1. CsPo<sub>4</sub>Rb in P4/mmm, #123: r2SCAN+rVV10 states at Fermi level with spin-orbit coupling 0.38 per eV per atom
2. C6H18Cl4P2Si in P21/c: r2SCAN+rVV10 distance to the next valence band 0.00 eV
3. GaPrZn in P6<sub>3</sub>/mmc, #194: r2SCAN width of hyperbolic range 0.00 eV, mean interband ε2 from 800 to 2500 nm 33
4. Ca<sub>2</sub>GaIn<sub>3</sub>Ir<sub>2</sub> in Cm, #8: r2SCAN electrons per atom (filled shells, Ga 4s) 1.3, band centre from the Fermi level (filled shells, Ga 4s) -6.45 eV, electrons per atom (filled shells, Ga 4p) 2.3, band centre from the Fermi level (filled shells, Ga 4p) -3.02 eV
5. SrB2O(OH)6·2H2O in P-1: r2SCAN+rVV10 shifted to the HSE06 gap refractive index at long wavelengths 1.53, electronic permittivity 2.34, refractive index at 589 nm 1.54, birefringence at long wavelengths 0.021, birefringence at 589 nm 0.021, Abbe number 89
6. CY<sub>4</sub> in P-3m1, #164: r2SCAN log moment slope with log volume 1.02, hydrostatic bulk modulus 47.0 GPa
7. AlY<sub>3</sub> in Pm-3m, #221: r2SCAN interband ε2 (0.5 eV) 34, interband ε2 (0.75 eV) 31, interband ε2 (1 eV) 34, interband ε2 (1.25 eV) 39, interband ε2 (1.5 eV) 37, interband ε2 (2 eV) 14
8. N<sub>2</sub>SnTe<sub>2</sub> in C2/m, #12: r2SCAN+rVV10 absorption of a small sphere in water (400 to 700 nm) 7.7 μm²/μm³, absorption of a small sphere in water (700 to 1350 nm) 1.5 μm²/μm³